First-principles data

fcc Rh(100) with a H coverage of 7.8 atoms/nm², randomly deposited and annealed, mean value from 2 model surfaces, 116 Å² per periodic surface cell / r2SCAN (remark: not checked against measurements) / share of surface-reflected electrons that conserve k∥ 0.78 / interband reflection probability of electrons 0.27
RuSi(110) surface, CsCl prototype, beneath a thin Al<sub>2</sub>O<sub>3</sub> film quenched from the melt, film areal density 52×10¹⁴ cm⁻², averaged over 2 structural models, A = 96 Å² / r2SCAN (remark: not checked against measurements; a learned potential made the layer; a wider cell would probably scatter more) / share of surface-reflected electrons that conserve k∥ 0.78 / interband reflection probability of electrons 0.18
single O adsorbate per surface cell on the (110) surface of CsCl-type ScAl, surface unit cell of area 128 Å² / r2SCAN (remark: not checked against measurements; the bare face reconstructs in this cell) / share of surface-reflected electrons that conserve k∥ 0.82 / interband reflection probability of electrons 0.08
aluminum-terminated (110) face of theta-phase CuAl<sub>2</sub> after adsorption of one carbon atom per cell, cut with its top layer 1.35 Å above the next (Al) layer, termination variant 1, 163 Å² surface cell / r2SCAN (remark: not checked against measurements) / share of surface-reflected electrons that conserve k∥ 0.66 / interband reflection probability of electrons 0.32
fluorite CoSi2(110) with 8.3 O atoms per nm², deposited at random and annealed, mean of 2 samples, 120 Å² surface cell / r2SCAN (remark: not checked against measurements; the bare face reconstructs in this cell) / share of surface-reflected electrons that conserve k∥ 0.38 / interband reflection probability of electrons 0.49
P-3m1 Pt2Al3(01-12) with one adsorbed F atom per cell, surface unit cell of area 151 Å² / r2SCAN (remark: not checked against measurements) / share of surface-reflected electrons that conserve k∥ 0.96 / interband reflection probability of electrons 0.44
CsCl-type RuAl(110) with 4.0 Cl atoms per nm², deposited at random and annealed, mean of 2 samples, 101 Å² surface cell / r2SCAN (remark: not checked against measurements) / share of surface-reflected electrons that conserve k∥ 0.61 / interband reflection probability of electrons 0.37
L12 Al3Li(111) with 8.1 O atoms per nm², deposited at random and annealed, mean value from 2 model surfaces, 111 Å² per periodic surface cell / r2SCAN (remark: not checked against measurements) / share of surface-reflected electrons that conserve k∥ 0.43 / interband reflection probability of electrons 0.48